When SiH3SiH2SiH2* on Co/Si-terminated CoSi(100) precovered with 3.4 CH2CHCH2/nm² (lateral cell area: 1.17 nm²) is calculated with rev-vdW-DF2 (remark: this method missed its lab check on clean surfaces; the layer rearranges into a higher form than its reference, and a lower one may exist), the reaction energy of formation from gaseous SiH4 and gaseous H2 is -1.25 eV.
We ran one-shot HSE06 on r2SCAN+rVV10 orbitals and geometries on a free-standing (101) film of 6 cation layers cut from tetragonal (P42/nmc) Hf0.5Zr0.5O2 (indexed on a 3.6 × 3.6 × 5.2 Å cell, Hf and Zr in alternate planes, bare, doped with 2 Nd for Hf and 1 O vacancy per 45 Å² cell, dopants in the outermost cation layer) (remark: not checked against measurements; the doped film is only metastable; the k-mesh can miss a band edge; 4f levels left out) and found that its ionisation potential of the dopant-side surface is 7.61 eV, its ionisation energy of the far face is 7.89 eV, its dopant-side electron affinity is 2.05 eV, its electron affinity (EA) at the face farther from the dopants is 2.33 eV and its calculated band gap Eg (counting any surface states) is 5.56 eV.
We ran rev-vdW-DF2 on the band of the up-and-down vibration of H bonded to three Mo (mixed with the in-plane vibration of H bonded to three Mo; 3 modes per cell) at the reacting site after the step SiH2* → SiH* + H* (earlier: SiH4 dissociates at its bond to H, then the fragment gives H to the face) on pristine Mo(110) (A_cell = 1.1 nm²) (remark: such values missed their lab check in r2SCAN+rVV10; the product may have lower forms) and found that its harmonic band position averaged over modes with intensities as weights is 1133 cm-1.
When the gas-phase reaction MoH2Cp2 + Si(NH2)4 → MoH(NHSi(NH2)3)Cp2 + H2 (second reactant: a molecular model of an amino group; surface modeled: silicon nitride) is calculated with ωB97X-D3(BJ), the ΔS‡(298 K, 1 bar) relative to separated reactants on the singlet surface is -170.0 J/(mol K) and the zero-point energy correction to the activation enthalpy from separated reactants (singlet pathway) is -5.9 kJ/mol.
We ran r²SCAN on titanium-doped HfO2 in the polar Pca2_1 phase, Ti on 12.5% of cation sites (epitaxial constraint: polar phase (001), biaxial strain 0%, orientation of lowest energy for this phase, 1 SQS, Hf28Ti4O64) (remark: not checked against measurements) and found that its total energy difference with respect to the Pca2_1 ferroelectric film is 0.0 meV per formula unit.
We ran r²SCAN on an O atom (bonded to 1 Ga and 2 Zn; 3.39 Å from the defect) at interstitial H (charge -1; as H on metal; nearest metals Zn at 1.7 Å, Ga at 1.7 Å, Ga at 2.8 Å, Ga at 3.0 Å and Ga at 3.4 Å) in a-Ga-Zn-O (cation ratio Ga:Zn = 2:1) (remark: such values missed their lab check; a learned potential made the glass; usually not the lowest form at this charge) and found that its ¹⁷O quadrupolar coupling constant C_Q is 5.30 MHz and its EFG tensor asymmetry is 0.75.
We ran rev-vdW-DF2 on C6H6 adsorbed on the Si-terminated Mo3Si(110) surface precovered with 17.7 Si atoms/nm² (lateral cell area: 1.35 nm²) (remark: the search may have missed a lower arrangement of the layer) and found that its Bader net charge Q_ads is -0.02 e, its adsorption-induced work function change is -0.09 eV and its highest unscaled harmonic adsorbate frequency ω_max is 3090 cm-1.
We ran r2SCAN+rVV10 on the reaction Si-CH3 + H2S → Si-SH + CH4 of one molecule with one Si-CH3 bond in Si30C10O55H30 model of organosilicate glass (SiCOH) with a methyl-to-silicon ratio of 1:3 (molecule alongside but not yet reacted, at one 1.84 Å bond between the attacked Si (bonded to 3 O, 1 C) and the leaving C (bonded to 3 H, 1 Si, at 109°, 111° and 112° to the bond), selected for its low transition state) (remark: the glass is a bond-switching model) and found that its distance between the attacked Si and the leaving C is 1.84 Å, its interatomic distance from the attacked Si center to the S of the reacting molecule is 4.34 Å, its internuclear distance r from the transferred H to the S of the attacking molecule is 1.34 Å and its C(leaving)–H(transferred) distance is 3.89 Å.
When Sr/Ta co-doped orthorhombic Pbcn HfO2 with 6.25% Sr and 12.5% Ta on the cation sites (σ = 0, single SQS configuration, Hf26Ta4Sr2O64) is calculated with PBEsol (remark: not checked against measurements), the total energy relative to the ferroelectric orthorhombic phase (Pca21) is 24.0 meV per formula unit.
When the band of the bend of OH bonded to two Hf (the highest in wavenumber of 4 such; 2 modes per cell) at the reacting site after the step (O)2HfCl2* + H2O → (O)2HfCl(OH)* + HCl (earlier: HfCl4 binds at O-H and loses Cl as HCl, then the grafted group loses Cl as HCl to another O-H) on (-111) facet of monoclinic HfO2 hydroxylated to 2.3 terminal and 2.3 bridging OH sites per nm² (A_cell = 1.3 nm²) is calculated with PBEsol (remark: not checked against measurements; the product may have lower forms), the IR intensity per cell with the field normal to the surface is 0.5 km/mol.
We ran ωB97M-V/SMD//B3LYP-D4 on the Si–N bond-breaking step in the wet etching of SiCN (modeled by the Si(CH3)2(NH2)-NHSiH3 cluster) by aqueous HF with H3PO4 (1 M pre-complexed etchant, +3 explicit H2O, associative route) (remark: this method missed its lab check; ωB97M-V's Si-N barriers are far below those from measured etch rates) and found that its gas-phase electronic term ΔE‡_gas of the Gibbs energy of activation at 25 °C is 135.3 kJ/mol, its continuum solvation correction ΔΔG_solv to the free-energy barrier at 25 °C is -107.4 kJ/mol, its ZPE contribution to ΔG‡ at 25 °C is -0.8 kJ/mol, its thermal enthalpy correction to ΔG‡ (excluding ZPE) at 25 °C is -2.4 kJ/mol and its entropy correction (-TΔS) to the Gibbs activation energy at 25 °C is 4.6 kJ/mol.
When an B atom in an interstitial site at the Σ9 (221) symmetric tilt grain boundary with tilt axis [1-10] in CsCl-type RuAl (solute coverage of one atom per 0.80 nm²) is calculated with PBEsol (remark: not checked against measurements; the fracture surfaces are metastable), the Rice-Wang embrittlement energy per solute atom, signed negative for embrittlers and positive for cohesion enhancers, solute at its lowest-energy site on either fracture surface is -0.41 eV.
We ran r2SCAN molecular dynamics on the recoil ejection of O from the surface of W(110) with 0.5 ML O in threefold hollows, (2×1) (9.075 eV recoil of the topmost O atom (3 O-W bonds to the surface) at 50° to the outward normal, random open azimuth, 1.13 nm² supercell, 0 K, one trajectory) and found that its out-of-plane kinetic energy of the oxygen atom at 8.17 fs is 2.36 eV, its out-of-plane kinetic energy of the oxygen atom at 20.85 fs is 0.92 eV, its out-of-plane kinetic energy of the oxygen atom at 38.23 fs is 0.50 eV, its out-of-plane kinetic energy of the oxygen atom at 60.04 fs is 0.58 eV, its out-of-plane kinetic energy of the oxygen atom at 77.02 fs is 0.60 eV and its out-of-plane kinetic energy of the oxygen atom at 97.14 fs is 0.57 eV.
When the conversion of adsorbed TiF4 and adsorbed SiCl3 into adsorbed TiF3 and adsorbed SiCl3F on Si/Ti-terminated Ti5Si3(0001) is calculated with rev-vdW-DF2 (remark: this method missed its lab check; the program warned about an electronic state; the barrier may be too low, as DFT didn't follow the whole path; a much lower path may exist), the Ea relative to separately adsorbed reactants is 1.56 eV.
When a Cu dopant on a Ti site in rutile (titania) (N↑ − N↓ equivalent to 3 μB at q = 0 and 2 μB at q = -1) is calculated with DD-r2SCAN (remark: the same atoms are lower as another defect; depends on the cell's size; the host itself traps this carrier about as well), the (0/-1) level relative to the valence band maximum is 0.48 eV and the (0/-1) level's depth below the conduction band minimum is 2.99 eV.
We ran LAK on r2SCAN geometries on an O atom (neighbours Ga at 1.84 Å (which has 4 O), Ga at 1.88 Å (4 O), Ga at 1.97 Å (3 O); 3.52 Å from the defect) at an O vacancy (charge 0; the missing O was bonded to 1 Ga and 3 Zn; nearest metals Ga at 1.6 Å, Zn at 1.7 Å, Zn at 2.6 Å, Zn at 2.8 Å and Ga at 3.2 Å) in a-Ga-Zn-O (cation ratio Ga:Zn = 1:5) (remark: such values missed their lab check; a learned potential made the glass) and found that its ¹⁷O quadrupolar coupling constant C_Q is 4.34 MHz and its EFG tensor asymmetry is 0.32.
We ran RPBE on r2SCAN geometries on Ir migration by the vacancy mechanism in TiN (Fm-3m) (on N's site, paired with a vacancy of N) (remark: not checked against measurements; activation energies built on it missed their lab check) and found that its barrier to long-range 3D migration is 2.81 eV and its highest transition-state energy among the impurity hops, referenced to the ground-state impurity–vacancy complex is 1.03 eV.
When an interstitial Ti atom in ordered Mg0.5Zn0.5Se (P-4m2, no. 115) (ordered alloy) is calculated with HSE06 (remark: a lower state may be missing; this method missed its lab check on levels), the zero-phonon transition energy for hole capture by the q = +1 defect is 1.89 eV, the structural relaxation energy after a defect of charge +1 captures a hole is 0.31 eV, the mean phonon energy ħω for hole capture at q = +1 is 29 meV, the HR factor S, lower limit (h⁺ capture, charge state +1) is 10.8, the classical barrier for nonradiative hole capture in charge state +1 is 1.97 eV and the emission maximum assuming radiative hole capture by a center of charge +1 is 1.57 eV.
We ran r²SCAN on a Zn atom (bonded to 4 O; 2.85 Å from the defect) at an O vacancy holding one H (charge +1; as H on metal; the missing O was bonded to 1 Ga and 2 Zn; nearest metals Zn at 2.0 Å, Ga at 2.1 Å, Zn at 2.3 Å, Ga at 2.9 Å and Ga at 3.2 Å) in a-Ga-Zn-O (cation ratio Ga:Zn = 1:1) (remark: such values missed their lab check; a learned potential made the glass) and found that its ⁶⁷Zn C_Q is 19.8 MHz and its EFG tensor asymmetry is 0.68.
When rhombohedral (R3m) InGaZnO4 in which 6.25% of the Ga is replaced by Pb ([Pb] = 7.7×10²⁰ cm⁻³) (gallium and zinc occupying different crystal layers, neutral dopant superlattice, r2SCAN cell parameters of the undoped host, SOC excluded) is calculated with LAK on r2SCAN geometries (remark: not checked against measurements), the doping-induced valence band edge shift (aligned at the host cores) is 0.011 eV, the fraction of spectral weight preserved at the valence band edge is 97 %, the proportion of the VBM wavefunction residing on Pb is 0.0 % and the valence band edge spin splitting (minority minus majority) is 0.010 eV.
We ran optB88-vdW//rev-vdW-DF2 on the SiH2(CH3)2* fragmentation step giving SiH2CH3* + CH3* on an Ni(111) slab (remark: not checked against measurements) and found that its reaction energy E_rxn, non-interacting separate adsorbates is -1.14 eV.
When substitutional F on the O site in amorphous In-Ga-O (In:Ga = 3:1) (in place of an O atom that had two Ga neighbors at 1.93 and 1.93 Å and one In neighbor at 2.13 Å) is calculated with HISS (remark: a learned potential made the glass; not checked against measurements; one site in one model), the Fermi level, counted upwards from the conduction band minimum, at which the ion takes two electrons and parts into a neutral O vacancy and a distant ion (charge +1) is 0.40 eV.
We ran r²SCAN on a Ga atom (bonded to 4 O; 3.66 Å from the defect) at an O vacancy (charge +2; the missing O was bonded to 3 Ga; nearest metals Ga at 2.2 Å, Ga at 2.6 Å, Ga at 2.6 Å, Ga at 3.1 Å and Ga at 3.2 Å) in a-In-Ga-O (cation ratio In:Ga = 1:2) (remark: not checked against measurements; a learned potential made the glass; includes a lasting rearrangement of the glass; without the cell's charged background, about 0.2 eV higher per unit of positive charge; with the core hole its sign may differ) and found that its initial-state Ga 1s core-level binding energy shift relative to the Ga average in the defect-free film is 0.10 eV and its initial-state Ga 1s core-level binding energy shift relative to the same atom in the defect-free structure is -0.04 eV.
When an additional S atom in a-WN (averaged over cells, most stable site half occupied in equilibrium with ideal triplet S2 gas) is calculated with PBEsol on rescaled r2SCAN geometries (remark: not checked against measurements; the glass itself settled at a site, which makes this unsure; a most stable site has a host atom moved to another place, and a lower one may have been missed; a learned potential made the glass), the log10 of the gas pressure in bar at 25 °C is -32.5, the log10 of the gas pressure in bar at 100 °C is -23.9 and the log10 of the gas pressure in bar at 400 °C is -8.9.